Sn3Fe8Ti4C in Pm-3m / PET-OMat-S (machine-learned potential) (remark: doubtful: the cell and its end members may not have kept one structure) / energy of mixing from TiFe2Sn and TiFe2C in the Fm-3m structure: 73.11 meV/atom
SnFe8Ti4C3 in Pm-3m / PET-OMat-S (machine-learned potential) (remark: doubtful: the cell and its end members may not have kept one structure) / energy of mixing from TiFe2Sn and TiFe2C in the Fm-3m structure: 121.7 meV/atom